Within r2SCAN, the silicon–magnesium complex (Si_N–Mg_Si) in β-Si3N4 (defect charge 0, Cs point symmetry) is found to have a smallest bond length r(Si–N) at the defect centre of 1.869 Å and a total spin moment m_spin of 1 Bohr magnetons.